Simulation summary

r2SCAN predicts that K2Li3O4Tl [P-1] (temperature: 300) has a largest principal value of the r2SCAN BTE lattice thermal conductivity tensor at 300 K of 1.40 W m-1 K-1, an average lattice thermal conductivity κ_L at 300 K without isotope scattering (Boltzmann transport equation, r2SCAN) of 1.22 W m-1 K-1, a 4-phonon to total scattering rate ratio for heat-carrying modes (phonon BTE, r2SCAN, 300 K) of 18 % and a MFP below which phonons contribute 50% of κ_lat at 300 K (r²SCAN, BTE) of 11.2 nm.
time-dependent LDA gives Os2HfGa [Fm-3m] a main peak position of the TDDFT energy-loss function of 23.6 eV.
r2SCAN with spin-orbit coupling predicts that In2Se2Te [Cc] has a valence-band-edge spin splitting calculated with r²SCAN of 2 meV, a r2SCAN Rashba coefficient α_R at the valence band maximum of 0.13 eV Å, a r2SCAN share of the spin texture along one axis near the VBM of 94 %, an overall proportion of VBM spin polarization along one axis from r2SCAN of 94 % and a CBM spin splitting (r2SCAN) of 3 meV.
PBEsol gives Ga8Pt3Zn [Pm-3m] a magnetic moment per atom of 0.00 μB per atom.
r2SCAN predicts that RbBeNbO4 [P21] has an ε_inf of 3.04, a lowest zone-center optical phonon frequency of 50 cm⁻¹ and a highest optical phonon frequency for q → 0 including the nonanalytic term of 948 cm⁻¹.
r2SCAN predicts that K2Al2Sb2O7 [P-3m1] has a calculated Kane energy at the minimum direct band gap of 1.51 eV.
a calculation of masses (PBEsol's bands fitted to HSE06's, without spin-orbit coupling) gives CdI2-type SiS2 [P-3m1] an n-type Fermi surface complexity factor N_v*K* from HSE06 of 15.5, a density of states effective mass for electrons m_de with the HSE06 hybrid functional of 2.39 m_0, a minimum eigenvalue of the electron effective mass tensor at the HSE06 level of 0.26 m_0, a HSE06 electron effective mass along the heaviest direction of 4.84 m_0, a minimum vertical separation between the two lowest conduction bands near the CBM (HSE06) of 3.00 eV and an assured Fermi surface complexity factor for electrons from HSE06 of 15.5.
r2SCAN predicts that Hg2MoO4·H2O [P1] has a calculated E_gap of 3.08 eV.
r2SCAN+D4 predicts that CCl2La2 [R-3m] has a mass per unit volume of 4.53 g cm⁻³.
r2SCAN+rVV10 predicts that BiLi2Sn [P4/mmm] has a formation energy of -0.36 eV/atom.
r2SCAN gives AuK2 [Fm-3m] an optical transmission window width above the lowest-energy plasmon of 0.69 eV, a spectral width of the hyperbolic region of 0.00 eV, a metric chroma (C*) of 62, a perceptual lightness L* of 75, a CIE a* of -18 and a yellowness (b*) of 60.
r2SCAN, of the electrons alone, at long wavelengths predicts that double perovskite La2MgO6Zr has a RI of 2.113 and a birefringence magnitude of 0.044.